DFT results

r2SCAN-D4//ωB97X-D3(BJ) gives the gas-phase dissociative electron attachment e⁻ + AlF3(PMe3) → AlF2(PMe3)⁻ (as loosely held pieces) + F (remark: not checked against measurements) a 0 K thermochemical threshold energy of 6.02 eV.

r2SCAN-D4//ωB97X-D3(BJ) gives the gas-phase dissociative ionization e⁻ + AlMe2(tBu) → AlMe2 + tBu⁺ + 2 e⁻ (remark: not checked against measurements) a 0 K thermochemical threshold energy of 9.37 eV.

B2GP-PLYP-D3(BJ)//ωB97X-D3(BJ) predicts that the gas-phase dissociative electron attachment e⁻ + BH(OMe)2 → B(OMe)2⁻ + H (remark: not checked against measurements) has a 0 K thermochemical threshold energy of 4.14 eV.

B2GP-PLYP-D3(BJ)//ωB97X-D3(BJ) gives dissociative electron capture by gaseous PF4 to give PF3 + F⁻ (remark: not checked against measurements) a 0 K thermochemical threshold energy of -1.00 eV.

r2SCAN-D4//ωB97X-D3(BJ) gives the gas-phase ion-pair formation e⁻ + Ti(OiPr)3 → Ti(OiPr)2⁺ + OiPr⁻ + e⁻ (remark: not checked against measurements) a 0 K thermochemical threshold energy of 9.05 eV.

r2SCAN-D4//ωB97X-D3(BJ) gives e + IrClBr3 → Cl + IrBr3+ + 2e (dissociative ionization, gas phase) (remark: not checked against measurements; a ground state's spin is unsure) a 0 K thermochemical threshold energy of 11.27 eV.

ωB97M-V//ωB97X-D3(BJ) predicts that the gas-phase DEA reaction BH3 + e⁻ → BH2⁻ + H (remark: not checked against measurements; a ground state's spin is unsure) has a 0 K thermochemical threshold energy of 4.25 eV.

ωB97M-V//ωB97X-D3(BJ) predicts that the gas-phase dissociative ionization e⁻ + SiMe3(CF3) → SiMe3 + CF3⁺ + 2 e⁻ (remark: not checked against measurements) has a 0 K thermochemical threshold energy of 13.06 eV.

r2SCAN-D4//ωB97X-D3(BJ) gives the gas-phase ion-pair formation e⁻ + AsH(tBu) → AsH⁻ + tBu⁺ + e⁻ (remark: not checked against measurements) a 0 K thermochemical threshold energy of 7.75 eV.

PBE0-D3(BJ)//ωB97X-D3(BJ) predicts that gas-phase AlCl3⁺ production via e⁻ + AlCl3(OH2) → AlCl3⁺ + H2O + 2e⁻ (remark: not checked against measurements) has a 0 K thermochemical threshold energy of 12.30 eV.

r2SCAN-D4//ωB97X-D3(BJ) gives the gas-phase dissociative ionization e⁻ + ScCl2(OiPr) → ScCl(OiPr)⁺ + Cl + 2 e⁻ (remark: not checked against measurements) a 0 K thermochemical threshold energy of 11.40 eV.

B2GP-PLYP-D3(BJ)//ωB97X-D3(BJ) gives the gas-phase ion-pair formation e⁻ + VF → V⁺ + F⁻ + e⁻ (remark: not checked against measurements) a 0 K thermochemical threshold energy of 8.80 eV.

PBE0-D3(BJ)//ωB97X-D3(BJ) predicts that the gas-phase dissociative ionization e⁻ + TiCl3(OiPr) → TiCl2(OiPr) + Cl⁺ + 2 e⁻ (remark: not checked against measurements) has a 0 K thermochemical threshold energy of 16.95 eV.

CCSD(T)//ωB97X-D3(BJ) gives the gas-phase reaction e + ReI3 → ReI2 + I⁺ + 2e (remark: not checked against measurements; includes a large, rough spin-orbit shift) a 0 K thermochemical threshold energy of 12.27 eV.

PBE0-D3(BJ)//ωB97X-D3(BJ) predicts that the gas-phase dissociative electron attachment e⁻ + Zn(NEt2) → Zn + NEt2⁻ (remark: not checked against measurements) has a 0 K thermochemical threshold energy of -0.16 eV.

PBE0-D3(BJ)//ωB97X-D3(BJ) gives the electron-impact fragmentation of GeH3(NCO) gas into the positive ion GeH3⁺ and the negative ion NCO⁻ (remark: not checked against measurements) a 0 K thermochemical threshold energy of 8.71 eV.

B2GP-PLYP-D3(BJ)//ωB97X-D3(BJ) gives the gas-phase dissociative electron attachment e⁻ + GaMe2(OSiMe3) → GaMe2 + OSiMe3⁻ (remark: not checked against measurements) a 0 K thermochemical threshold energy of 2.02 eV.

r2SCAN-D4//ωB97X-D3(BJ) gives the polar dissociation of an isolated VO2F molecule to VOF⁺ and O⁻ by electron impact (remark: not checked against measurements) a 0 K thermochemical threshold energy of 13.13 eV.

B2GP-PLYP-D3(BJ)//ωB97X-D3(BJ) gives the gas-phase dissociative electron attachment e⁻ + CoCl2(tmeda) → CoCl(tmeda) + Cl⁻ (tmeda: tetramethylethylenediamine) (remark: not checked against measurements) a 0 K thermochemical threshold energy of 0.48 eV.

r2SCAN-D4//ωB97X-D3(BJ) gives the gas-phase ion-pair formation e⁻ + LaCl3(SMe2) → LaCl2(SMe2)⁺ + Cl⁻ + e⁻ (remark: not checked against measurements) a 0 K thermochemical threshold energy of 7.00 eV.

r2SCAN-D4//ωB97X-D3(BJ) predicts that the gas-phase dissociative ionization e⁻ + i-C3F7CN → CF3CFCN⁺ + CF3 + 2 e⁻ (parent molecule: heptafluoroisobutyronitrile) has a 0 K thermochemical threshold energy of 13.28 eV.

CCSD(T)//ωB97X-D3(BJ) gives the gas-phase dissociative electron attachment e⁻ + GeH2(OMe)2 → GeH2(OMe) + OCH3⁻ (remark: not checked against measurements) a 0 K thermochemical threshold energy of 2.47 eV.

B2GP-PLYP-D3(BJ)//ωB97X-D3(BJ) gives the gas-phase DEA pathway of TiF(NH3) with TiF⁻ as the ionic fragment and NH3 as the neutral fragment (remark: not checked against measurements; a ground state's spin is unsure) a 0 K thermochemical threshold energy of 0.03 eV.

PBE0-D3(BJ)//ωB97X-D3(BJ) gives the gas-phase ion-pair formation e⁻ + nPrCHO → nPr⁺ (rearranged) + HCO⁻ + e⁻ (parent molecule: butanal) (remark: not checked against measurements) a 0 K thermochemical threshold energy of 10.45 eV.